DFT results

At the PBE0-D3(BJ)//ωB97X-D3(BJ) level, the gas-phase silylation AlH(CH3)2 + Si2Cl6 → AlH(SiCl3)(CH3) + SiCl3CH3 (remark: not checked against measurements) shows an enthalpy of activation at 298 K (singlet pathway, from separated reactants) of 76.5 kJ mol⁻¹.

At the r2SCAN+rVV10 level, the reaction O-H* + O-Ti(NMe2)3* → (O)2Ti(NMe2)2* + HNMe2 (later ligand exchange; following O-H* + Ti(NMe2)4 → O-Ti(NMe2)3* + HNMe2; the grafted Ti is bonded to one O of the surface) on hydroxylated anatase TiO2(001) with 4.7×10¹⁴ cm⁻² terminal OH groups (1.28 nm² supercell) (remark: may be largely strain) shows a Ti–O distance for the bond formed in the reaction, in the product of 1.89 Å.

According to optB88-vdW//r2SCAN+rVV10, the reaction MoO2Cl2 → MoO2Cl2* (between the inhibitors) at a full inhibitor layer of benzotriazole (bound by benzotriazole → C6H4N3* + ½ H2; 5.0 per nm²), less one molecule per cell, on bare TiN(100) surface (surface cell area 1.78 nm²) (remark: not checked against measurements) has a final-state energy with products adsorbed, relative to reactants at infinite separation of -1.77 eV.

At the LAK on r2SCAN geometries level, a Zn atom (bonded to 3 O and 1 H; to 5 O without the defect; 1.67 Å from the defect) at an O vacancy holding one H (charge +1; as H on metal; the missing O was bonded to 1 Ga and 2 Zn; nearest metals Zn at 1.7 Å, Zn at 1.8 Å, Ga at 2.6 Å, Zn at 3.1 Å and Ga at 3.2 Å) in In-Ga-Zn oxide (amorphous, 1:1:2 metal atomic ratio) (remark: such values missed their lab check; a learned potential made the glass) shows a C_Q (e²qQ/h) of ⁶⁷Zn of 15.6 MHz.

At the scalar-relativistic ωB97M-V level, the Ti–Ni pair (neutral atoms, isolated) (lowest state found, E(AB) − E(A) − E(B)) (remark: not checked against measurements) shows an interaction energy at a separation of 0.5 Å of 1086.5 eV, an interaction energy at a separation of 0.6 Å of 551.5 eV, an interaction energy at a separation of 0.7 Å of 299.2 eV, an interaction energy at a separation of 0.8 Å of 172.6 eV, an interaction energy at a separation of 0.9 Å of 102.9 eV and an interaction energy at a separation of 1 Å of 61.31 eV.

According to scalar-relativistic Hartree-Fock, the Mo–Sn pair (neutral atoms, isolated) (lowest state found, E(AB) − E(A) − E(B)) (remark: not checked against measurements) has an interaction energy at a separation of 2.4 Å of 0.702 eV.

According to BEEF-vdW on rev-vdW-DF2 geometries, an ordered monolayer of the thiol C6HF5S (R-SH → RS* + ½ H2, R = pentafluorophenyl) on clean copper (111) surface (packing density 3.04 molecules/nm², 1 per supercell) (remark: not checked against measurements; without the metal adatoms that real thiolates bind) has a reaction energy per molecule relative to the uncoated surface and gas-phase molecules (negative = favorable) of -1.04 eV.

According to transition-state theory on rev-vdW-DF2//r2SCAN+rVV10, the reaction O-H* + MoCl5 → O-MoCl4* + HCl at a full inhibitor layer of (tert-butyl)(dimethylamino)dimethylsilane (bound by SiMe2(tBu)(NMe2) + H* → SiC6H15* + C2H7N; 2.1 per nm²) on amorphous SiO2 film surface with an areal OH density of 4.1/nm² (surface cell area 1.45 nm², p = 10 Pa) (remark: not checked against measurements; one patch of a glass that a learned potential made; the slab has a lower form; with estimated vibrations) has a log10 of the net rate per site in s⁻¹ at 250 °C, for this reaction in the absence of competing ones of -9.9, a log10 of the net rate per site in s⁻¹ at 400 °C, for this reaction in the absence of competing ones of -8.0 and a log10 of the net rate per site in s⁻¹ at 550 °C, for this reaction in the absence of competing ones of -6.8.

At the scalar-relativistic CCSD(T) level, an isolated pair of neutral Ar and Hf atoms (lowest electronic state found, spin-unrestricted) (remark: unlike r2SCAN's) shows a twice the total spin projection (2S_z) at 1 Å of 0.00, a twice the total spin projection (2S_z) at 1.1 Å of 2, a twice the total spin projection (2S_z) at 1.2 Å of 2, a twice the total spin projection (2S_z) at 1.3 Å of 2, a twice the total spin projection (2S_z) at 1.4 Å of 2 and a twice the total spin projection (2S_z) at 1.5 Å of 2.

At the RPBE-D3//r2SCAN+rVV10 level, CH3 adsorbed on bare α-Al2O3(0001) (coverage 0.73 per nm², intact) (remark: not checked against measurements) shows an electronic adsorption energy ΔE_ads, exothermic negative of -0.63 eV.

According to r2SCAN, O trapped at a vacancy in W (space group Pm-3n) (the lowest of the inequivalent W sites, O next to 4 W) has a lowest of the three local vibrational mode energies of O (host atoms fixed) of 45 meV, an O vibrational energy ħω (middle of three modes, frozen host lattice) of 45 meV and a highest of the three localised-mode energies of oxygen (frozen host) of 56 meV.

According to transition-state theory on HSE06-D3(BJ)//r2SCAN+rVV10, the reaction Ru(EtCp)2 → C14H17Ru* + H* (by C-H scission; Ru(EtCp)2 = bis(ethylcyclopentadienyl)ruthenium) at a full inhibitor layer of acetic acid (bound by AcOH + OH* → C2H3O2* + H2O; 5.6 per nm²) on Cu2O(100) with 5.6 bridging OH per nm² (a model of copper's native oxide) (1.43 nm² cell, gas at 10 Pa) (remark: not checked against measurements; a higher saddle may lie on the way; its electronic state is in doubt; other bonds change too; with estimated vibrations) has a base-10 logarithm of the reverse rate coefficient in s⁻¹ at 250 °C of 8.5.

At the LAK on r2SCAN geometries level, an O atom (bonded to 1 Ga and 3 Zn; 2.86 Å from the defect) at an O vacancy holding one H (charge +1; as H on metal; the missing O was bonded to 2 Ga and 1 Zn; nearest metals Ga at 1.9 Å, Zn at 1.9 Å, Ga at 2.4 Å, Ga at 2.4 Å and Ga at 3.4 Å) in amorphous In-Ga-Zn oxide (In:Ga:Zn = 2:1:1) (remark: such values missed their lab check; a learned potential made the glass) shows a ¹⁷O quadrupole coupling constant (C_Q) of -2.79 MHz.

At the r2SCAN level, an O atom (bonded to 2 In and 2 Zn; 3.39 Å from the defect) at interstitial H (charge -1; as H on metal; nearest metals Zn at 1.7 Å, In at 2.1 Å, Ga at 2.2 Å, In at 3.2 Å and In at 3.7 Å) in In-Ga-Zn oxide (amorphous, 4:1:1 metal atomic ratio) (remark: such values missed their lab check; a learned potential made the glass; usually not the lowest form at this charge; includes a lasting rearrangement of the glass) shows a ¹⁷O quadrupole coupling constant (C_Q) of -1.24 MHz and an EFG asymmetry parameter η of 0.30.

At the r2SCAN level, Mg substituting for Al at a c-type threading screw dislocation (TSD) in hexagonal aluminum nitride (space group P63mc, #186) (b = [0001], line direction [0001], lowest-energy core found, one defect every 10.0 Å along the line) (remark: not checked against measurements) shows an ε(0/-1) − E_VBM,bulk at the core of 1.63 eV and a bulk defect level (0/-1) above Ev of 0.30 eV.

According to r2SCAN+rVV10, the reaction Mo(CO)5* + H2 → Mo(CO)4(H2)* + CO on amorphous Si3N4 with 4.3 NH2 and 4.3 NH per nm², carrying the product of Mo(CO)6 → Mo(CO)5* + CO (surface cell area 1.16 nm²) (remark: one patch of a glass that a learned potential made; the slab has a lower form) has an atoms-in-molecules (AIM) charge of the reacting Mo atom at the transition state of 1.41 e and an atoms-in-molecules (AIM) charge of the reacting C atom at the transition state of 1.17 e.

According to ωB97X-D3(BJ), gaseous [(CuH)2]⁺ (doublet, rearranged, cation of: copper monohydride dimer) has a zero point energy (ZPE) of 0.325 eV.

According to DD-PBE0 on HSE06 geometries, Cu_Ga in beta-gallium(III) oxide (charge -1, spin 1/2, on the Ga site with 6 O at a mean 2.00 Å, about C1 symmetry, nucleus: O with 3 Ga at 1.85 to 2.07 Å and 1 Cu at 1.99 Å, 1.99 Å from the atom with the most spin) has a ¹⁷O Fermi contact term of -42.2 MHz, an electron–nuclear dipolar coupling constant T for ¹⁷O (A∥ = A_iso + 2T) of -11.3 MHz, an e²qQ/h for ¹⁷O of -2.59 MHz and a spin density integrated over the atom's Voronoi cell of 0.061 electrons.

According to B2GP-PLYP-D3(BJ)//ωB97X-D3(BJ), gaseous MnBr(CO) (name: bromo(carbonyl)manganese) (remark: not checked against measurements; spin-contaminated; the ion may have a lower form) has an adiabatic electron affinity (EA_a) of 1.11 eV and a vertical detachment energy of the anion of 1.39 eV.

At the r2SCAN with semicore states level, an O atom (bonded to 1 Ga and 3 Zn at 1.85 to 2.07 Å) in non-crystalline Ga-Zn oxide of metal composition Ga:Zn = 1:2 (pristine structure from quench run 1) (remark: such values missed their lab check; a learned potential made the glass) shows a ¹⁷O quadrupole coupling constant (C_Q) of -2.35 MHz.

At the r2SCAN+rVV10 level, tetrakis(dimethylamido)hafnium adsorbed on H-terminated 4H-SiC(0001) (one H per surface Si atom) (surface cell area 0.98 nm²) (remark: on the hexagonally stacked one of this polytype's two terraces) shows a shift in the slab cell's dipole moment caused by adsorption (positive end towards vacuum counted as positive) of 0.03 e Å, a ΔZPE for adsorption of 0.03 eV and a harmonic-limit adsorption entropy at 250 °C, 1 bar of -215 J/(mol K).

According to rev-vdW-DF2, the reaction cyclo[C(CHCH)CCHCHCH]* → cyclo[C(CHC)CCHCHCH]* + H* on Rh(211) (remark: not checked against measurements) has a ΔE of reaction with adsorbates at infinite separation of -0.07 eV.

At the r2SCAN+rVV10 level, the reaction Si-N + NH3 → Si-NH2 + H-N of one molecule with one Si-N bond in amorphous Hf2Si2O5N2 (at one 1.69 Å bond picked as typical, with the attacked Si bonded to 2 O and 2 N, and the leaving N to 3 Si at angles of 120° and 151° to the bond) (remark: this method missed its lab check on reaction energies; a learned potential made the glass; other bonds change too; the search is unsure in glasses with a metal; the attacked bond doesn't fully break) shows a reaction energy ΔE referenced to the isolated molecule and the bare glass, negative if favorable of 1.38 eV.

According to RPBE on r2SCAN+rVV10 geometries, pristine monolayer hexagonal BN (h-BN), free-standing, with a single ruthenium atom on it (remark: the same calculation in r2SCAN+rVV10 missed its lab check; the top is a crossing of two electronic states) has a ΔETS for atom permeation, referenced to the gas-phase atom of 4.47 eV.